First-principles data

According to r2SCAN ΔSCF on r2SCAN+rVV10 geometries, a C atom (in C3H7Cl3MoO; bonded to 3 H and C; one of 2 alike) of the adsorbed product of the step O-MoCl4* + iPrOH → O-MoCl3(OiPr)* + HCl (earlier: MoCl5 binds at O-H and loses Cl as HCl) on OH-terminated α-cristobalite SiO₂(101) bearing 4.9 single Si–OH groups per square nanometer (surface concentration Γ = 0.61 nm⁻²) (remark: not checked against measurements; the product may have lower forms) has a core-level C 1s binding-energy shift (relative to C bonded to 3 H and C in gaseous iPrOH) of -0.10 eV, an initial-state part of the C 1s shift (relative to C bonded to 3 H and C in gaseous iPrOH) of 0.81 eV and a final-state (screening) part of the C 1s shift (relative to C bonded to 3 H and C in gaseous iPrOH) of -0.91 eV.
According to rev-vdW-DF2 on r2SCAN+rVV10 geometries, the reaction Si-C + H2O → Si-OH + H-C of one molecule with one Si-C bond in a-SiBCN containing 8 at.% H (Si₂₈B₂₄N₅₄C₈H₁₀ cell) (single site chosen for a low-energy transition state: bond length 1.93 Å, Si under attack with 3 N and 1 C neighbors, departing C with 2 B and 2 Si neighbors and angles to the bond of 95°, 112° and 129°) (remark: not checked against measurements; the glass is a bond-switching model; this glass's gap and easiest reactions may be those of defects) has an energy of the molecule beside the bond before it reacts (relative to the free gas and the empty glass) of -0.62 eV.
At the DFT (r2SCAN) level, Al at the Σ7 (0001) twist GB in hcp Ru (site of lowest segregation energy, one solute atom per 1.33 nm²) shows a shortest Al-Ru distance from the solute of 2.57 Å, a Bader charge of the Al solute of 1.95 e and a Voronoi volume of the Al solute of 14.3 Å³.
According to r2SCAN + a Boltzmann size-effect model, CaAg₂Ge₂ (space group I4/mmm) (monocrystalline with (100) top facet, current flow in the plane of that facet and normal to [010], zero surface specularity) (remark: not checked against measurements; its bulk resistivity comes from a calculation that missed its lab check) has a thin-film resistivity at 295 K (5 nm thick) of 16.8 μΩ cm, a thin-film resistivity at 295 K (10 nm thick) of 13.1 μΩ cm and a thin-film resistivity at 295 K (20 nm thick) of 10.9 μΩ cm.
According to r2SCAN + spin-orbit coupling, NaHg (space group Cmcm) (r2SCAN cell and atomic positions, with b > a > c) has a ballistic conductance per area (across the (001) plane) of 0.385 ×10¹⁵ S/m², a ballistic conductance per area (across the (100) plane) of 0.394 ×10¹⁵ S/m², a ballistic conductance per area (across the (010) plane) of 0.229 ×10¹⁵ S/m², a ballistic conductance per area (across the (110) plane) of 0.372 ×10¹⁵ S/m², a ballistic conductance per area (across the (101) plane) of 0.422 ×10¹⁵ S/m² and a ballistic conductance per area (across the (011) plane) of 0.365 ×10¹⁵ S/m².
At the B2GP-PLYP-D3(BJ)//ωB97X-D3(BJ) level, gaseous Ga(OEt)2 (name: diethoxogallium) (remark: not checked against measurements) shows a vertical ionization energy of 8.00 eV, an adiabatic ionization energy of 6.97 eV, a vertical electron affinity of 1.53 eV, an adiabatic electron affinity of 2.20 eV and an anion vertical detachment energy of 2.68 eV.
According to DFT-PBEsol, Al on W's site in a stack of orthorhombic Hf0.5Zr0.5O2 between W(001) electrodes (topmost electrode plane facing the oxide at interface 1, 2 Hf + 8 W ligands, Ns = 7.5×10¹³ cm⁻²) (remark: one site in one model; another form of the defect shifts it differently; the oxide holds a little charge at the Fermi level; only its sign was checked against measurements) has a shift of the electron barrier (positive if the effective work function rises) of -0.08 eV.
According to r2SCAN-D4/SMD//B3LYP-D4, the Ge(GeH₃)₂(OH)-GeH₃ + CH3COOOH reaction (aqueous Ge-Ge oxidation, cluster model of Ge) (one-step oxidation pathway at c_etchant = 1 M, model with 3 additional explicit H₂O) (remark: this method missed its lab check; B3LYP-D4 and ωB97M-V disagree, so the saddle may be misplaced; ωB97M-V's barriers for Ge and SiGe are far above those from measured etch rates) has a Gibbs energy barrier at 25 °C (largest rise from the reactants or any minimum reached first) of 73.9 kJ/mol and a log10 of the Eyring rate per bond in s⁻¹ (25 °C, 1 mol/L of etchant) of -0.1.
At the harmonic transition-state theory on rev-vdW-DF2 level, the surface reaction CH₂CHCH_ads → CH₂CHC_ads + H_ads on CoSi(100), Co/Si termination (remark: this method missed its lab check on barriers) shows a log10 of the forward rate constant in s⁻¹ (200 °C) of 4.9, a log10 of the forward rate constant in s⁻¹ (300 °C) of 6.4, a log10 of the forward rate constant in s⁻¹ (400 °C) of 7.4 and a log10 of the backward rate constant in s⁻¹ (300 °C, per site at unit coverages) of 9.0.
According to DFT-PBEsol, polar o-Hf₀.₅Zr₀.₅O₂ with 6.25% of the cations replaced by Ti (ε = 0% (biaxial), (001) film, Hf₁₅Zr₁₅Ti₂O₆₄ SQS supercell, uniform P reversal along the tetragonal-mediated path) (remark: the same calculation in r2SCAN+rVV10 missed its lab check; real films switch at far lower fields) has an intrinsic coercive field from the path's steepest slope (forward) of 10.8 MV/cm and an intrinsic coercive field from the path's steepest slope (backward) of 14.9 MV/cm.
According to a collision-limit estimate on r2SCAN-D4//PBE0-D3(BJ) with Lindemann falloff, the gas-phase reaction WO2F2 → WO2F + F (remark: not checked against measurements) has a log10 of an upper bound on the rate constant in s⁻¹ (300 °C, in 100 Pa of N2) of -36.8.
At the r2SCAN-D4//ωB97X-D3(BJ) level, the gas-phase dissociative ionization e⁻ + ZnF(acac) → Zn(acac) + F⁺ + 2 e⁻ (acac: acetylacetonato) (remark: not checked against measurements) shows a thermochemical threshold energy at 0 K of 22.78 eV.
According to CCSD(T)//ωB97X-D3(BJ), the gas-phase dissociation HCOOH → HOCO + H (parent molecule: formic acid) (remark: not checked against measurements) has a bond dissociation energy at 0 K of 4.25 eV.
According to hybrid DFT (HSE06), Hf₂Ni₂Sn (space group P4₂/mnm) (relaxed using the r2SCAN functional) has a mean Fermi velocity of 3.76 ×10⁵ m/s.
At the LAK on r2SCAN geometries level, a Zn atom (bonded to 4 O; 3.83 Å from the defect) at an O vacancy (charge 0; the missing O was bonded to 2 Ga and 1 Zn; nearest metals Zn at 1.6 Å, Ga at 1.6 Å, Ga at 2.7 Å, Zn at 3.7 Å and Ga at 3.7 Å) in amorphous gallium-zinc oxide (1:1 Ga:Zn) (remark: such values missed their lab check; a learned potential made the glass; the sign means little, as η is near 1) shows a quadrupole coupling C_Q of ⁶⁷Zn of -19.5 MHz.
According to hybrid DFT (HSE06), a Ga atom (bonded to 4 O at 1.83 to 1.88 Å; 5.2 Å into the β-Ga2O3 from the interface) in a stack of amorphous SiO2 on β-Ga2O3(-201) (remark: one small model of the interface) has an intrinsic-atomic-orbital (IAO) charge of Ga (ground state) of 1.14 e.
According to HSE06 on r2SCAN geometries, a Ga atom (bonded to 4 O; 3.60 Å from the defect) at interstitial H (charge -1; as a hydroxyl; nearest metals Ga at 2.4 Å, In at 2.7 Å, Ga at 2.7 Å, In at 2.9 Å and Ga at 3.2 Å) in non-crystalline InGaZnO₄ formed by cooling at 3 kelvin per picosecond (remark: such values missed their lab check; a learned potential made the glass; it may ionize in a larger cell; metals trap two of the electrons, and in HSE06 such forms are almost never as stable as charge +1) has a quadrupole coupling C_Q of ⁷¹Ga of 18.1 MHz.
According to LAK, TlCu₂S₂ (space group I4/mmm) (relaxed using the r2SCAN functional) has a product ρλ of resistivity and mean free path (constant mean free path, along a) of 16.5 ×10⁻¹⁶ Ω m², a product ρλ of resistivity and mean free path (constant mean free path, along c) of 63.7 ×10⁻¹⁶ Ω m² and a product ρλ of resistivity and mean free path (constant mean free path, from the conductivity's mean over directions) of 21.9 ×10⁻¹⁶ Ω m².
According to harmonic transition-state theory on RPBE//rev-vdW-DF2, the reaction SiBr2Cl2* → SiBrCl2* + Br* on Si-terminated tetragonal WSi2(112) (remark: the reactant is unbound in this method, so this means little) has a log10 of the forward rate constant in s⁻¹ (200 °C) of 6.3, a log10 of the forward rate constant in s⁻¹ (300 °C) of 7.4 and a log10 of the forward rate constant in s⁻¹ (400 °C) of 8.2.
According to transition-state theory on RPBE//r2SCAN+rVV10, the reaction SiH2Cl2(g) → SiHCl2* + H* (dissociative adsorption) at the two atoms of one dimer (bare Ge and bare Ge) on clean Si(001)-(2×1) with a top layer of Ge (slab model with a 2.36 nm² lateral cell) (remark: r2SCAN+rVV10 missed its lab check on barriers) has a log10 of the rate of crossing the barrier in s⁻¹ (from the gas at 1 Torr, per free site, 400 °C) of -4.9, a log10 of the rate of crossing the barrier in s⁻¹ (from the gas at 1 Torr, per free site, 600 °C) of -3.4, a log10 of the rate of crossing the barrier in s⁻¹ (from the gas at 1 Torr, per free site, 800 °C) of -2.4 and a log10 of the rate of crossing the barrier in s⁻¹ (from the gas at 1 Torr, per free site, 1000 °C) of -1.7.
According to LAK on r2SCAN geometries, an In atom (bonded to 6 O; to 5 O without the defect; 3.51 Å from the defect) at interstitial H (charge -1; as H on metal; nearest metals In at 1.8 Å, In at 2.0 Å, Ga at 2.1 Å, In at 2.6 Å and In at 3.5 Å) in amorphous In-Ga-Zn oxide (In:Ga:Zn = 4:2:3) (remark: such values missed their lab check, which had only other elements; a learned potential made the glass; usually not the lowest form at this charge; the sign means little, as η is near 1) has a quadrupole coupling C_Q of ¹¹⁵In of -303 MHz.
At the r2SCAN+rVV10 level, ZnEt2 adsorbed on 4H-SiC(0001), with one H on each top Si atom (adsorbed without dissociation, 0.64/nm²) shows a net Bader charge on the adsorbate of -0.01 e and a vacuum level shift on adsorption of -0.01 eV.
At the hybrid DFT (HSE06) level, H adatom on free-standing monolayer 2H-WS₂ (remark: such values missed their lab check) shows a transition level above valence band (0/-1) of 2.10 eV, a transition level below conduction band (0/-1) of 0.26 eV and a transition level relative to the vacuum level (0/-1) of -4.01 eV.
At the r2SCAN+rVV10 level, a single Ru adatom on one layer of pseudomorphic Rh on Ir(111) (remark: the added element's arrangement is assumed) shows a distance to the nearest Rh atom (at the easiest hop's saddle) of 2.39 Å, a height above the clean surface's outermost atom (at the easiest hop's saddle) of 1.91 Å, a Bader charge (at the easiest hop's saddle) of 0.25 e and a magnitude of its Hirshfeld spin moment (at the easiest hop's saddle) of 2.62 μB.
At the harmonic transition-state theory on RPBE//rev-vdW-DF2 level, the reaction MoCp(CO)2(NO)* → Mo(CO)2(NO)* + (Cp)* on Mo(110) precovered with 1.7 (Cp) per nm² (1.75 nm² cell) (remark: an adsorbed state may be short-lived; it may split as it lands; the barrier may be too high, as the path starts above the reactants' lowest state; may be too fast, as any rise to the separated fragments isn't counted) shows a log10 of the forward rate constant in s⁻¹ (200 °C) of -20.2, a log10 of the forward rate constant in s⁻¹ (300 °C) of -14.4 and a log10 of the forward rate constant in s⁻¹ (400 °C) of -10.2.
According to hybrid DFT (HSE06), a vacancy of Si in ZrSiO4 (space group I41/amd) (in its lowest form at each charge) (remark: the same atoms are lower as another defect; a doubtful state; the supercell may bias an open shell's anisotropy; not checked against measurements) has a slope of the formation energy with tensile biaxial strain in the (001) plane (charge 0) of -117 meV/%, a slope of the formation energy with tensile strain under uniaxial stress along [100] (charge 0, minimum over orientations) of -65 meV/% and a slope of the formation energy with tensile strain under uniaxial stress along [100] (charge 0, maximum over orientations) of -47 meV/%.
At the PBEsol + Boltzmann transport with a constant mean free path level, L12 Al₃Lu (relaxed using the r2SCAN functional) (remark: not checked against measurements) shows a transverse orbital magnetoresistance Δρ/ρ (averaged over three axes, with field times mean free path at 100 T nm) of 1.3 %, a transverse orbital magnetoresistance Δρ/ρ (averaged over three axes, with field times mean free path at 1000 T nm) of 26 %, a longitudinal orbital magnetoresistance Δρ/ρ (averaged over three axes, with field times mean free path at 100 T nm) of 0.77 % and a longitudinal orbital magnetoresistance Δρ/ρ (averaged over three axes, with field times mean free path at 1000 T nm) of 15 %.
According to r2SCAN+rVV10, atomic H adsorbed on a free monolayer of h-BN (at an adsorbate coverage of 0.74 per square nanometre) has a net Bader charge on the adsorbate of 0.00 e, a vacuum level shift on adsorption of 0.02 eV and a magnitude of the adsorbate's Hirshfeld spin moment of 0.89 μB.
According to transition-state theory on r2SCAN+rVV10 (no better than guessing on published processes), the initial uptake of (2,4-dimethylpentadienyl)(ethylcyclopentadienyl)ruthenium after the inhibitor butanethiol (100 Pa; a layer with a one-molecule gap in each cell wherever it stays) on pristine TiN(100) compared to amorphous Si₃N₄ bearing NH₂ (4.3 nm⁻²) and NH (4.3 nm⁻²) (p_precursor = 10 Pa) (remark: this method missed its lab check on sticking probabilities; first steps on ideal surfaces, not a film's selectivity; one patch of a glass that a learned potential made; the limits are for a further step that takes 1 s or no time; the slab has a lower form; this approach missed its lab check on selectivity; uptake on Si3N4 may be too low; uptake on TiN(100) may be too low) has a lower limit of log10 of the uptake rate on TiN(100) over that on Si3N4 (150 °C) of -67.1, a lower limit of log10 of the uptake rate on TiN(100) over that on Si3N4 (250 °C) of -47.9, a lower limit of log10 of the uptake rate on TiN(100) over that on Si3N4 (350 °C) of -41.2, a upper limit of log10 of the uptake rate on TiN(100) over that on Si3N4 (150 °C) of -50.8, a upper limit of log10 of the uptake rate on TiN(100) over that on Si3N4 (250 °C) of -41.0 and a upper limit of log10 of the uptake rate on TiN(100) over that on Si3N4 (350 °C) of -35.5.
According to optB86b-vdW, an antiparallel SnSe₂/ZrSe₂ heterobilayer with AbC AcB stacking (SnSe₂ on top) (registry given bottom first, anions in caps, strained to a shared lattice constant a) (remark: not checked against measurements) has a computed band gap of 0.37 eV.
At the DFT (r2SCAN) level, a Ga atom (bonded to 4 O at 1.84 to 1.86 Å) in amorphous gallium-zinc oxide (1:2 Ga:Zn) (melt-quench model no. 1, without defects) (remark: such values missed their lab check; a learned potential made the glass) shows a quadrupole coupling C_Q of ⁷¹Ga of 9.4 MHz and a field-gradient asymmetry η of 0.80.
According to DFT (r2SCAN), Si on In's site next to interstitial H in bixbyite In2O3 (space group Ia-3) (charge +2, C1 symmetry, atom: the defect's H, with 1 O as neighbours) has a single-atom (Einstein) wavenumber (stiffest axis, with all other atoms held) of 3289 cm-1, a single-atom (Einstein) wavenumber (middle axis, with all other atoms held) of 986 cm-1 and a single-atom (Einstein) wavenumber (softest axis, with all other atoms held) of 915 cm-1.